First-principles data

Within DFT (r2SCAN), orthorhombic AlCa2Si3 (Imm2, orthorhombic) is found to have a Ca 3d contribution to N(E_F) in states per eV per Ca atom of 0.26, an Al 3p contribution to N(E_F) in states per eV per Al atom of 0.23 and a Si 3p contribution to N(E_F) in states per eV per Si atom of 0.21.
monoclinic TiSc2 (C2/m, monoclinic) was studied in DFT (r2SCAN), where its Sc 3d contribution to N(E_F) in states per eV per Sc atom equals 0.52 and its Ti 3d contribution to N(E_F) in states per eV per Ti atom equals 0.57.
Within r2SCAN+rVV10, orthorhombic Sn2La5P2 (Cmce, orthorhombic) is found to have a La 5d contribution to N(E_F) in states per eV per La atom of 1.09, a La 4f contribution to N(E_F) in states per eV per La atom of 0.083, a Sn 5s contribution to N(E_F) in states per eV per Sn atom of 0.011, a Sn 5p contribution to N(E_F) in states per eV per Sn atom of 0.18 and a P 3p contribution to N(E_F) in states per eV per P atom of 0.066.
Within DFT (r2SCAN), tetragonal SnIn4Au5 (I4/m, tetragonal) is found to have an Au 5d contribution to N(E_F) in states per eV per Au atom of 0.069, an In 5s contribution to N(E_F) in states per eV per In atom of 0.14, an In 5p contribution to N(E_F) in states per eV per In atom of 0.35, a Sn 5s contribution to N(E_F) in states per eV per Sn atom of 0.075 and a Sn 5p contribution to N(E_F) in states per eV per Sn atom of 0.60.
Within DFT (r2SCAN), Ca4InGeN2 (Amm2) is found to have a Ca 3d contribution to N(E_F) in states per eV per Ca atom of 0.086, an In 5s contribution to N(E_F) in states per eV per In atom of 0.065, an In 5p contribution to N(E_F) in states per eV per In atom of 0.34, a Ge 4s contribution to N(E_F) in states per eV per Ge atom of 0.028, a Ge 4p contribution to N(E_F) in states per eV per Ge atom of 0.60 and a N 2p contribution to N(E_F) in states per eV per N atom of 0.13.
NbSe2 (P63/mmc) was studied in r2SCAN+rVV10, where its Nb 4d contribution to N(E_F) in states per eV per Nb atom equals 1.07 and its Se 4p contribution to N(E_F) in states per eV per Se atom equals 0.18.
tetragonal Al8CoLa2 (P4/mmm, tetragonal) was studied in DFT (r2SCAN), where its La 5d contribution to N(E_F) in states per eV per La atom equals 0.44, its La 4f contribution to N(E_F) in states per eV per La atom equals 0.078, its Co 3d contribution to N(E_F) in states per eV per Co atom equals 0.54 and its Al 3p contribution to N(E_F) in states per eV per Al atom equals 0.20.
Within DFT (r2SCAN), monoclinic Ga12Zn2Ag5 (C2/m, monoclinic) is found to have an Ag 4d contribution to N(E_F) in states per eV per Ag atom of 0.053, a Zn 3d contribution to N(E_F) in states per eV per Zn atom of 0.008, a Ga 4s contribution to N(E_F) in states per eV per Ga atom of 0.078 and a Ga 4p contribution to N(E_F) in states per eV per Ga atom of 0.28.
Within r2SCAN+rVV10, rhombohedral AuBa4Sb2 (R-3m, rhombohedral) is found to have a Ba 5d contribution to N(E_F) in states per eV per Ba atom of 0.80, an Au 5d contribution to N(E_F) in states per eV per Au atom of 0.016, a Sb 5s contribution to N(E_F) in states per eV per Sb atom of 0.069 and a Sb 5p contribution to N(E_F) in states per eV per Sb atom of 0.073.
Ba2HgBi2 (Cmc21) was studied in r2SCAN+rVV10, where its Ba 5d contribution to N(E_F) in states per eV per Ba atom equals 0.002, its Hg 5d contribution to N(E_F) in states per eV per Hg atom equals 0.00, its Bi 6s contribution to N(E_F) in states per eV per Bi atom equals 0.00 and its Bi 6p contribution to N(E_F) in states per eV per Bi atom equals 0.010.
Within DFT (r2SCAN), trigonal copper germanium sulfide (Cu2GeS3) (P31m, trigonal) is found to have a Cu 3d contribution to N(E_F) in states per eV per Cu atom of 0.24, a Ge 4s contribution to N(E_F) in states per eV per Ge atom of 0.22, a Ge 4p contribution to N(E_F) in states per eV per Ge atom of 0.14 and a S 3p contribution to N(E_F) in states per eV per S atom of 0.29.
TiVGa2 (P4/mmm) was studied in DFT (r2SCAN), where its Ti 3d contribution to N(E_F) in states per eV per Ti atom equals 0.85, its V 3d contribution to N(E_F) in states per eV per V atom equals 0.67, its Ga 4s contribution to N(E_F) in states per eV per Ga atom equals 0.010 and its Ga 4p contribution to N(E_F) in states per eV per Ga atom equals 0.12.